Computed values

1. MgSn8Sr2 (space group P4/mmm): r2SCAN mean Bader basin volume (Sr) 19.1 Å³, mean Bader basin volume (Mg) 6.5 Å³, mean Bader basin volume (Sn) 33.3 Å³
2. Ag2Br6KY (space group R3): r2SCAN+rVV10 mean Bader basin volume (K) 21.2 Å³, mean Bader basin volume (Ag) 20.5 Å³, mean Bader basin volume (Y) 14.9 Å³, mean Bader basin volume (Br) 37.4 Å³
3. BaLuGe4N7 (space group P63mc): r2SCAN mean Bader basin volume (Ba) 23.3 Å³, mean Bader basin volume (Lu) 11.9 Å³, mean Bader basin volume (Ge) 8.9 Å³, mean Bader basin volume (N) 14.5 Å³
4. CoNi2Se6 (space group C2/m): r2SCAN+rVV10 mean Bader basin volume (Ni) 10.3 Å³, mean Bader basin volume (Co) 10.2 Å³, mean Bader basin volume (Se) 23.6 Å³
5. Fe8GeHf3 (space group R3m): r2SCAN mean Bader basin volume (Hf) 14.0 Å³, mean Bader basin volume (Fe) 13.6 Å³, mean Bader basin volume (Ge) 18.0 Å³
6. GdNiSb2 (space group P4/nmm): r2SCAN mean Bader basin volume (Gd) 18.2 Å³, mean Bader basin volume (Ni) 14.4 Å³, mean Bader basin volume (Sb) 28.9 Å³
7. ZrRhGa4 (space group Cmcm): r2SCAN mean Bader basin volume (Zr) 15.7 Å³, mean Bader basin volume (Rh) 19.1 Å³, mean Bader basin volume (Ga) 16.3 Å³
8. Ba10Ge7O3 (space group P-6m2): r2SCAN mean Bader basin volume (Ba) 30.7 Å³, mean Bader basin volume (Ge) 34.3 Å³, mean Bader basin volume (O) 20.0 Å³
9. CuBeGaSe3 (space group Cm): r2SCAN mean Bader basin volume (Cu) 15.0 Å³, mean Bader basin volume (Be) 2.5 Å³, mean Bader basin volume (Ga) 14.4 Å³, mean Bader basin volume (Se) 29.7 Å³
10. Mn7Zr6 (space group C2/m): r2SCAN mean Bader basin volume (Zr) 18.2 Å³, mean Bader basin volume (Mn) 17.8 Å³
11. Ba3GaO9Sb2 (space group P-3m1): r2SCAN mean Bader basin volume (Ba) 21.3 Å³, mean Bader basin volume (Ga) 7.5 Å³, mean Bader basin volume (Sb) 10.0 Å³, mean Bader basin volume (O) 12.8 Å³
12. Hf2P (space group Pnnm): r2SCAN mean Bader basin volume (Hf) 16.7 Å³, mean Bader basin volume (P) 21.5 Å³